DFT results

rev-vdW-DF2 predicts that Ta2Te3 [No. 12] has a density of 9.43 g/cm³, an energy above competing phases of -12 meV/atom and a states at Fermi level of 0.46 per eV per atom.
r2SCAN predicts that Zn2Be3Si5N10 [P1] has a density of 3.99 g/cm³, an energy above competing phases of 49 meV/atom and a cohesive energy of 5.46 eV/atom.
In the lab, KBO2 (R-3c) shows a density of 2.3 g/cm³ (298 K). r2SCAN gives KBO2 [R-3c] a density of 2.40 g/cm³, an energy above competing phases of -49 meV/atom and a cohesive energy of 5.65 eV/atom.
r2SCAN predicts that Na2CdO2 [No. 19] has a density of 4.47 g/cm³, an energy above competing phases of 13 meV/atom and a cohesive energy of 3.12 eV/atom.
PBE gives TaNbAs [No. 62] a density of 11.26 g/cm³, an energy above competing phases of 73 meV/atom, a cohesive energy of 6.44 eV/atom and a states at Fermi level of 0.57 per eV per atom.
r2SCAN predicts that RbAuF3 [Pm-3m] has a density of 6.47 g/cm³, an energy above competing phases of 149 meV/atom, a cohesive energy of 3.16 eV/atom and a states at Fermi level of 0.23 per eV per atom.
r2SCAN gives Na2LiPO4 [Pmn21] a density of 2.53 g/cm³, an energy above competing phases of 42 meV/atom and a cohesive energy of 4.72 eV/atom.
PBE predicts that Rb2HfTe3 [Cmc21] has a density of 4.62 g/cm³, an energy above competing phases of 9 meV/atom and a cohesive energy of 3.53 eV/atom.
r2SCAN predicts that Sr4Ru3O12 [No. 148] has a density of 5.93 g/cm³, an energy above competing phases of -3 meV/atom, a cohesive energy of 5.23 eV/atom and a states at Fermi level of 0.37 per eV per atom.
PBE predicts that beryllium carbonate [No. 91] has a density of 2.19 g/cm³ and a cohesive energy of 6.13 eV/atom.
PBE predicts that Rh3SnB [P4/mbm] has a density of 10.24 g/cm³, an energy above competing phases of -39 meV/atom, a cohesive energy of 5.75 eV/atom and a states at Fermi level of 0.18 per eV per atom.
PBEsol predicts that CoOsIr [No. 156] has a density of 18.85 g/cm³ and a states at Fermi level of 0.95 per eV per atom.
r2SCAN predicts that Na4IrO4 [No. 47] has a density of 4.27 g/cm³, an energy above competing phases of 221 meV/atom and a cohesive energy of 3.75 eV/atom.
Measurements on FeF2 (P42/mnm) find a cohesive energy of 4.29 eV per atom (heats of formation). Measurements on FeF2 (rutile, P42/mnm) find a density of 4.28 g/cm³. PBE predicts that iron difluoride [No. 8] has a density of 3.77 g/cm³, an energy above competing phases of 132 meV/atom and a cohesive energy of 4.23 eV/atom.
r2SCAN predicts that TaCo2B4 [P42/mmc] has a density of 9.73 g/cm³, a cohesive energy of 6.50 eV/atom and a states at Fermi level of 0.25 per eV per atom.
Experimentally, MgS (cubic, Fm-3m) has a density of 2.68 g/cm³ (298 K). r2SCAN predicts that wurtzite magnesium monosulfide has a density of 2.07 g/cm³ and an energy above competing phases of 20 meV/atom.
r2SCAN gives NaAu(IO3)4 [No. 1] a density of 5.40 g/cm³, an energy above competing phases of 7 meV/atom and a cohesive energy of 2.85 eV/atom.
r2SCAN predicts that Rh4Pt4Sb [No. 65] has a density of 15.18 g/cm³, an energy above competing phases of 41 meV/atom, a cohesive energy of 5.33 eV/atom and a states at Fermi level of 1.16 per eV per atom.
r2SCAN predicts that ZrGeF6 [No. 148] has a density of 3.38 g/cm³ and a cohesive energy of 5.09 eV/atom.
PBE+U predicts that Rb2NaMnCl6 [No. 14] has a density of 2.69 g/cm³.
r2SCAN gives Cs4Cu2O3 [Cc] a density of 4.64 g/cm³ and a cohesive energy of 3.22 eV/atom.
r2SCAN gives TlCuF3 [No. 140] a density of 7.50 g/cm³, an energy above competing phases of -33 meV/atom and a cohesive energy of 3.63 eV/atom.
r2SCAN gives CuCrF6 [No. 148] a density of 4.30 g/cm³, an energy above competing phases of -38 meV/atom and a cohesive energy of 4.00 eV/atom.
r²SCAN+U gives FeIn3O6 [No. 187] a density of 6.52 g/cm³ and an energy above competing phases of 71 meV/atom.